[LDA] In5GaSb6 in P31m (remark: doubtful: it includes the strain energy of another functional's geometry): enthalpy of formation = -0.07 eV per atom
[r²SCAN+SOC] Na2KAt3 in P-3m1: enthalpy of formation = -1.24 eV per atom